formula, space group, theory, result
HfSSe, #11, r2SCAN+D3(BJ), average volume per atom 24 Å^3/atom
SnGeO4, Pmmm, GGA-PBEsol, ΔHf -1.7 eV atom⁻¹